According to r²SCAN+U, WTi<sub>2</sub>O<sub>6</sub> [P-31m] has a ΔE<sub>f</sub> of -2.81 eV/atom.